Calculated properties

- a free-standing (100) film of 8 cation layers cut from tetragonal (P42/nmc) HfO2, indexed on a 3.6 × 3.6 × 5.2 Å cell, with 5 H2O taken up on each face per 37 Å² cell: r2SCAN on r2SCAN+rVV10 geometries (remark: not checked against measurements; it may have no barrier to the lower form; some molecules are loosely bound and turn easily; sensitive to the arrangement of H; only metastable) size of the vacuum-level shift from one face to the other 0.00 eV
- a free-standing (100) film of 6 cation layers cut from β (C2/m) Ga2O3, indexed on a 12.2 × 3.0 × 5.8 Å cell, 2×1 cell, with 4 H2O taken up on each face per 35 Å² cell: PBEsol on r2SCAN+rVV10 geometries (remark: not checked against measurements; some molecules are loosely bound and turn easily; sensitive to the arrangement of H) size of the vacuum-level shift from one face to the other 0.01 eV
- a free-standing (110) film of 12 cation layers cut from anatase (I41/amd) TiO2, with 1 H2O taken up on each face per 25 Å² cell: PBEsol on r2SCAN+rVV10 geometries (remark: not checked against measurements; sensitive to the arrangement of H) size of the vacuum-level shift from one face to the other 0.00 eV
- isolated slab with 8 metal-atom layers built from bulk P42/nmc ZrO2 in the (100) orientation, O exchanged for NH on both surfaces at 3 per 37 Å² each, indexed to lattice parameters 3.6, 3.6 and 5.2 Å: LDA on r2SCAN+rVV10 geometries (remark: not checked against measurements; it may have no barrier to the lower form; sensitive to the arrangement of H; only metastable) size of the vacuum-level shift from one face to the other 0.09 eV
- (11-20) slab in vacuum with 10 cation layers cleaved from bulk wurtzite GaN (space group P6_3mc), surface loading of 4 H2O for every 29 Å² of each face: r2SCAN+rVV10 (remark: not checked against measurements; some molecules are loosely bound and turn easily; sensitive to the arrangement of H) size of the vacuum-level shift from one face to the other 0.01 eV, ΔIP vs. bare film (bulk VBM reference, mean of both surfaces) -0.62 eV
- m-Hf0.5Zr0.5O2 (-101) slab in vacuum (P21/c, 8 cation layers), alternating planes of hafnium and zirconium, uptake of 2 H2O per 35 Å² cell on each face: r2SCAN+rVV10 (remark: not checked against measurements; sensitive to the arrangement of H) size of the vacuum-level shift from one face to the other 0.00 eV, ΔIP vs. bare film (bulk VBM reference, mean of both surfaces) -0.10 eV
- freestanding (11-20)-oriented α-Al2O3 (corundum structure, R-3c) film 6 cation layers thick, indexing cell 4.8 Å × 4.8 Å × 13.0 Å, H2O uptake of 4 per 36 Å² per side: r2SCAN on r2SCAN+rVV10 geometries (remark: not checked against measurements; some molecules are loosely bound and turn easily; sensitive to the arrangement of H) size of the vacuum-level shift from one face to the other 0.52 eV
- (10-10) slab in vacuum with 6 cation layers cleaved from bulk wurtzite ZnO (space group P6_3mc), cell: 2×1, cell area: 34 Å², H2O uptake: 1 per face per cell: r2SCAN on r2SCAN+rVV10 geometries (remark: not checked against measurements; sensitive to the arrangement of H) size of the vacuum-level shift from one face to the other 0.02 eV